Computed values

| formula | space group | case | theory | remark | result | experimental value |
|---|---|---|---|---|---|---|
| orthorhombic Ge1 O8 Si2 Sn1 | Immm, no. 71 | - | MACE-MPA-0 (machine-learned potential) | - | bulk elastic modulus 233 GPa | - |
| trigonal Ga2 In1 O6 Sc1 | P-3m1, no. 164 | lead dopant on a gallium site, 1/6 substitution | DFT-PBEsol | - | a-axis lattice constant 3.360 Å; c lattice constant 12.08 Å; ⟨d⟩ from the doped site to its 5 NNs 2.193 Å; lattice volume change on a per-atom basis 4.983 % | - |
| orthorhombic Fe1 Hf3 Sc3 Te2 | Amm2, no. 38 | - | MACE-MPA-0 (machine-learned potential) | - | formation energy from the elements -0.54 eV/atom | - |
| hexagonal close-packed nickel | - | (0001)-oriented surface, 4.1 Å thick film | DFT (LDA) | - | workfunction 5.45 eV | Ni (Fm-3m): work function 4.96 eV (average value) |
| trigonal ordered WTe1.5Se0.5 | P3m1, no. 156 | - | DFT (LDA) | doubtful: it includes the strain energy of another functional's geometry | formation energy referenced to the P63/mmc phases of WTe2 and WSe2 21.54 meV/atom | - |
| Se6 Sn2 Ti1 | - | arsenic dopant on a selenium site (next to 3 Sn) in a sheet, 1/18 substitution | DFT-PBEsol | - | workfunction 5.72 eV | - |
| trigonal Ca1 Cu2 Sb2 Sr1 | P-3m1, no. 164 | lead dopant on a copper site, 1/8 substitution | PET-OMAD-S (machine-learned potential) | - | substitutional energy 1.39 eV | - |
| face-centered cubic rhodium | - | (001)-oriented surface, 17.2 Å thick film | DFT-PBE | - | surface formation energy 2.36 J/m² | - |
| antifluorite lithium selenide | - | (111)-oriented surface, 13.7 Å thick film | PBE+D3 | - | electron affinity χ 1.32 eV | - |
| rutile iridium oxide | - | (001)-oriented surface, 4.7 Å thick film | DFT-PBEsol | - | surface formation energy 2.92 J/m² | - |
| trigonal Mo1 N2 Ti1 | P-3m1, no. 164 | (10-10)-oriented surface, 4.9 Å thick film | DFT (LDA) | - | workfunction 4.63 eV | - |
| tetrataenite (FeNi) | - | - | WC | - | DOS near E_F (about ±0.4 eV) 0.810 states/eV per atom; electron spin polarization in an energy window around E_F -21.77 %; max. atomic spin moment m_s 2.519 Bohr magnetons | Fe0.5Ni0.5 (alloy, Fm-3m): ordered moment 2.6 μB (for Fe, neutron diffraction and magnetometry) |
| monoclinic gallium oxide | - | (100)-oriented surface, 6.0 Å thick film | PBE0@PBE | - | IP 8.79 eV | - |
| Ni4GeSi3 | Pm | - | DFT (LDA) | - | formation energy from the elements -0.48 eV/atom | - |
| monoclinic H2 Li1 N1 | C2, no. 5 | sulfur dopant on a nitrogen site, 1/8 substitution | WC | - | total magnetization of the cell 1 Bohr magnetons; max. atomic spin moment m_s 0.252 Bohr magnetons | - |
| Cu3PAs | Pmm2 | - | r²SCAN+rVV10 | - | DOS near E_F (about ±0.4 eV) 0.473 states/eV per atom | - |
| MnP-type molybdenum monoarsenide | - | (001)-oriented surface, 9.6 Å thick film | DFT-PBE | doubtful: it includes the strain energy of another functional's geometry | surface formation energy 1.80 J/m² | - |
| orthorhombic Ag4 Mg1 Pb3 Pt4 | Pmm2, no. 25 | - | DFT-PBE | doubtful: it includes the strain energy of another functional's geometry | formation energy referenced to the Imma phases of PtAgPb and PtAgMg -3.453 meV/atom | - |
| face-centered cubic ruthenium | - | (001)-oriented surface, 5.6 Å thick film | DFT-PBE | - | DOS near E_F (about ±0.2 eV) 1.808 states/eV per atom | - |
| rhombohedral Al1 Cu1 | R-3m, no. 166 | (10-11)-oriented surface, 9.6 Å thick film | DFT-r2SCAN | - | workfunction 4.23 eV | - |
| tetragonal sodium tetrathiostannate (Na4SnS4) | P-421c, no. 114 | (001)-oriented surface, 6.9 Å thick film | DFT (LDA) | - | electron affinity χ 4.11 eV | - |
| Hg2GeO4 | Fddd | sheet, 2 layers | HSE06@PBE | - | IP 7.97 eV | - |
| TaC | P63mc | (11-20) surface, 3.4 Å film | DFT-PBEsol | doubtful: the average over energy may be far from the value at the Fermi level itself, and can even change the other way | DOS near E_F (about ±0.2 eV) 0.355 states/eV per atom | - |
| monoclinic Pt1 Se8 Sn3 | C2/m, no. 12 | 2D sheet, layer count 1 | rev-vdW-DF2 | - | average nearest-neighbor distance ⟨d_NN⟩ 2.609 Å; vertical distance between the top and bottom atoms 3.267 Å; a-axis lattice constant 6.587 Å; b lattice parameter 7.618 Å | - |